Simulation summary

r2SCAN+D3(BJ)-ATM gives a 2D sheet of monoclinic ordered SnS₁.₅Se₀.₅ [Cm, no. 8] (layer count 3) (remark: doubtful) a mean electron mass of 0.38 electron masses.

DFT (PBEsol) gives a S_B center in orthorhombic BC₂N [Pmm2, no. 25] (1-in-8 replacement) a net spin moment of the cell of 1 μB and a largest spin moment on one atom of 0.244 μB.

DFT (PBE) gives NaCl-type InSe a lattice constant a of 5.920 Å.

PET-MAD-S 1.6 (machine-learned potential) predicts that orthorhombic PtSnTe₄ [Imma, no. 74] has a bulk modulus of 27 GPa.

DFT (LDA) predicts that a (100)-oriented monoclinic Al₂Ga surface [C2/m, no. 12] (slab thickness = 14.0 Å) (remark: doubtful) has a density of states within about 0.2 eV of the Fermi level of 0.359 states/eV per atom.

DFT (PBEsol) predicts that S substituting for N in W3GaN [Pm-3m] (14.3% S) has a density of states within about 0.4 eV of the Fermi level of 0.450 states/eV per atom.

DFT (PBE) predicts that a N_O center (3-fold site) in monoclinic Mg₂C₂O₃S₃ [C2, no. 5] (1-in-9 replacement) has a lattice constant a of 8.176 Å, a lattice constant b of 7.793 Å, a lattice constant c of 5.922 Å, a mean distance from the doped site to its nearest neighbour of 1.282 Å and a change in volume per atom of 1.135 %.

DFT (PBEsol) predicts that an As_Si center (site 1 of 11) in rhombohedral Ge₃Si₁₁ [R3m, no. 160] (1-in-33 replacement) has a lattice constant a of 3.886 Å, a lattice constant c of 66.42 Å, a mean distance from the doped site to its 4 nearest neighbours of 2.438 Å and a change in volume per atom of 0.084 %.